According to SOGGA, tetragonal RhPdNi2Ge2 (rhodium palladium nickel germanide) (P4mm, No. 99) has an atomic volume of 12.9 A^3/atom.